{"formula": "indium zinc oxide (amorphous, 2 In per 1 Zn)", "case": "In atom (neighbours O at 2.07, 2.08, 2.09 and 2.13 Å; nearest metal Zn at 3.22 Å; 2.43 Å from the defect) at an O vacancy (charge +2; the missing O was bonded to 3 In; nearest metals In at 2.4 Å, In at 2.5 Å, Zn at 2.8 Å, In at 3.2 Å and In at 3.4 Å)", "xc": "DFT-r2SCAN", "remark": "not checked against measurements; a learned potential made the glass; without the cell's charged background, about 0.2 eV higher per unit of positive charge; with the core hole its sign may differ", "In 1s BE shift (initial state only) vs. mean In BE of the defect-free film [eV]": 0.48, "initial-state ΔBE(In 1s) vs. the same atom without the defect [eV]": 0.52}
{"formula": "indium gallium oxide (amorphous, 3 In per 1 Ga)", "case": "In atom (bonded to 5 O; 2.54 Å from the defect) at interstitial H (charge +1; as a hydroxyl; nearest metals In at 2.5 Å, In at 2.7 Å, In at 2.9 Å, In at 3.2 Å and In at 3.3 Å)", "xc": "DFT-r2SCAN", "remark": "not checked against measurements; a learned potential made the glass; without the cell's charged background, about 0.2 eV higher per unit of positive charge; with the core hole its sign may differ", "In 1s BE shift (initial state only) vs. mean In BE of the defect-free film [eV]": 0.61, "initial-state ΔBE(In 1s) vs. the same atom without the defect [eV]": 0.23}
{"formula": "amorphous mixed oxide of indium, gallium and zinc in the atomic proportions 3:1:1", "case": "In atom (bonded to 6 O; 3.97 Å from the defect) at an O vacancy (charge 0; the missing O was bonded to 4 In; nearest metals In at 1.9 Å, In at 2.3 Å, In at 2.6 Å, In at 2.6 Å and In at 2.8 Å)", "xc": "DFT-r2SCAN", "remark": "not checked against measurements; a learned potential made the glass; it may ionize in a larger cell; with the core hole its sign may differ", "In 1s BE shift (initial state only) vs. mean In BE of the defect-free film [eV]": -0.13, "initial-state ΔBE(In 1s) vs. the same atom without the defect [eV]": 0.23}
{"formula": "indium zinc oxide (amorphous, 1 In per 2 Zn)", "case": "In atom (bonded to 6 O; 2.94 Å from the defect) at interstitial H (charge -1; as H on metal; nearest metals Zn at 1.6 Å, Zn at 1.8 Å, Zn at 2.5 Å, In at 2.9 Å and Zn at 3.3 Å)", "xc": "DFT-r2SCAN", "remark": "not checked against measurements; a learned potential made the glass; usually not the lowest form at this charge; without the cell's charged background, about 0.2 eV higher per unit of positive charge; with the core hole its sign may differ", "In 1s BE shift (initial state only) vs. mean In BE of the defect-free film [eV]": -0.17, "initial-state ΔBE(In 1s) vs. the same atom without the defect [eV]": 0.08}
{"formula": "indium zinc oxide (amorphous, 5 In per 1 Zn)", "case": "In atom (bonded to 6 O; 3.11 Å from the defect) at interstitial H (charge -1; as H on metal; nearest metals In at 1.7 Å, In at 2.5 Å, In at 3.1 Å, In at 3.3 Å and In at 3.4 Å)", "xc": "DFT-r2SCAN", "remark": "not checked against measurements; a learned potential made the glass; usually not the lowest form at this charge; includes a lasting rearrangement of the glass; without the cell's charged background, about 0.2 eV higher per unit of positive charge; with the core hole its sign may differ", "In 1s BE shift (initial state only) vs. mean In BE of the defect-free film [eV]": -0.06, "initial-state ΔBE(In 1s) vs. the same atom without the defect [eV]": 0.08}
{"formula": "amorphous mixed oxide of indium, gallium and zinc in the atomic proportions 10:1:1", "case": "In atom (bonded to 5 O; 3.73 Å from the defect) at interstitial H (charge +1; as a hydroxyl; nearest metals In at 2.5 Å, In at 2.6 Å, In at 2.6 Å, In at 2.7 Å and In at 3.2 Å)", "xc": "DFT-r2SCAN", "remark": "not checked against measurements; a learned potential made the glass; without the cell's charged background, about 0.2 eV higher per unit of positive charge; with the core hole its sign may differ", "In 1s BE shift (initial state only) vs. mean In BE of the defect-free film [eV]": 0.66, "initial-state ΔBE(In 1s) vs. the same atom without the defect [eV]": 0.00}
{"formula": "amorphous In-Zn oxide (In:Zn = 1:1)", "case": "In atom (bonded to 5 O; 3.39 Å from the defect) at interstitial H (charge -1; as H on metal; nearest metals In at 1.9 Å, Zn at 2.0 Å, In at 2.2 Å, In at 3.0 Å and In at 3.4 Å)", "xc": "DFT-r2SCAN", "remark": "not checked against measurements; a learned potential made the glass; usually not the lowest form at this charge; includes a lasting rearrangement of the glass; without the cell's charged background, about 0.2 eV higher per unit of positive charge; with the core hole its sign may differ", "In 1s BE shift (initial state only) vs. mean In BE of the defect-free film [eV]": -0.35, "initial-state ΔBE(In 1s) vs. the same atom without the defect [eV]": -0.26}
{"formula": "a-InGaZnO4 (cooling rate 3 K/ps)", "case": "In atom (bonded to 5 O; to 4 O without the defect; 3.52 Å from the defect) at an O vacancy holding one H (charge -1; as H on metal; the missing O was bonded to 3 Ga; nearest metals Ga at 1.7 Å, Ga at 2.0 Å, Ga at 2.2 Å, Ga at 3.0 Å and Zn at 3.3 Å)", "xc": "DFT-r2SCAN", "remark": "not checked against measurements; a learned potential made the glass; metals trap two of the electrons, and in HSE06 such forms are almost never as stable as charge +1; without the cell's charged background, about 0.2 eV higher per unit of positive charge; with the core hole its sign may differ", "In 1s BE shift (initial state only) vs. mean In BE of the defect-free film [eV]": 0.39, "initial-state ΔBE(In 1s) vs. the same atom without the defect [eV]": -0.28}